Calculated properties

LaAl [P21/m] was studied in LDA, where its DOS within ~0.4 eV of E_F equals 1.176 states/eV per atom.
Within HISS, Ti4AlBi [C2/m] is found to have a DOS within ~0.4 eV of E_F of 0.559 states/eV per atom.
In2B6N5P3 [P3m1] was studied in r²SCAN, where its DOS within ~0.4 eV of E_F equals 0.054 states/eV per atom.
Within revTPSS, Nb2RuAl3 [P63/mmc] is found to have a DOS within ~0.4 eV of E_F of 0.662 states/eV per atom.
Within r²SCAN, Nb8Ni3Ru [C2/m] (under biaxial strain of -1% in the (001) plane) is found to have a DOS within ~0.4 eV of E_F of 0.947 states/eV per atom, an energy relative to the unstrained structure of 2.579 meV per atom and an average in-plane normal stress (+ tensile, − compressive) of -2.487 GPa.
Ta3Sn2PbSe6 [P-62m] was studied in HSE06, where its DOS within ~0.4 eV of E_F equals 0.356 states/eV per atom, its maximum zone-centre vibrational frequency of the computational cell equals 286.2 cm-1 and its mixing energy relative to TaSnSe2 and TaPbSe2 in the P-6m2 structure equals 2.488 meV per atom.
LiMgLaPd2 [F222] was studied in GGA-PBEsol, where its DOS within ~0.4 eV of E_F equals 0.453 states/eV per atom, its maximum zone-centre vibrational frequency of the computational cell equals 392.8 cm-1 and its mixing energy relative to Mg2LaPd2 and Li2LaPd2 in the I4/mmm structure equals -19.37 meV per atom.
YMgB4 [P6/mmm] (SL with (m, n) = (2, 2)) was studied in LDA, where its DOS within ~0.4 eV of E_F equals 0.312 states/eV per atom.
TiRhCu2Al8 [P422] was studied in HSE06, where its DOS within ~0.4 eV of E_F equals 0.359 states/eV per atom.
Within GGA-PBEsol, Ir2SnGeTe8 [P-1] is found to have a DOS within ~0.4 eV of E_F of 0.434 states/eV per atom, a Voigt–Reuss–Hill shear modulus of 23.60 GPa, an aggregate Young's modulus Y (VRH) of 61.82 GPa, a maximum zone-centre vibrational frequency of the computational cell of 175.2 cm-1, a mixing energy relative to IrSnTe4 and IrGeTe4 in the C2/m structure of 5.751 meV per atom and a Voigt-Reuss-Hill Poisson ratio ν_VRH of 0.310.
Within r2SCAN+SOC, HfSc3Ti4P4 [I4mm] is found to have a DOS within ~0.4 eV of E_F of 0.668 states/eV per atom and a mixing energy relative to ScTiP and HfTiP in the P4/nmm structure of -0.654 meV per atom.
La4Y4BiSb3 [I4mm] was studied in GGA-PBEsol, where its DOS within ~0.4 eV of E_F equals 1.133 states/eV per atom, its maximum zone-centre vibrational frequency of the computational cell equals 177.6 cm-1 and its mixing energy relative to LaYBi and LaYSb in the P4/nmm structure equals 1.185 meV per atom.
ScRhCuSi2 [F222] was studied in r2SCAN+SOC, where its DOS within ~0.4 eV of E_F equals 0.537 states/eV per atom.
MoSnS3Se [C2/m] (on the lattice of ZrSnS3Se) was studied in LDA, where its DOS within ~0.4 eV of E_F equals 0.605 states/eV per atom.
Within HSE06, MoSe3 (molybdenum triselenide) [Imma] is found to have a DOS within ~0.4 eV of E_F of 0.528 states/eV per atom and a maximum zone-centre vibrational frequency of the computational cell of 281.2 cm-1.
BaCaMo4O8 [Amm2] (uniaxially strained by +3.6% along [001]) was studied in AM05, where its DOS within ~0.4 eV of E_F equals 0.320 states/eV per atom.